PtNi<sub>3</sub>Mo (P-1) / DFT (r2SCAN) / average Bader volume of Mo: 12.9 Å^3 / average Bader volume of Ni: 10.9 Å^3 / average Bader volume of Pt: 16.7 Å^3